Computed values

Within CCSD(T)-corrected RPA+rSE//r²SCAN+rVV10, CF<sub>2</sub> adsorbed on the α-cristobalite SiO<sub>2</sub> (101) surface with 2.4 OSiMe3 nm⁻² and 2.4 OH nm⁻² (molecular adsorbate, areal density 0.61 nm⁻²) (remark: not checked against measurements; one of several forms of this termination; at best metastable, as a reacted form is lower in r2SCAN+rVV10) is found to have an adsorption energy (negative if bound) of -0.31 eV.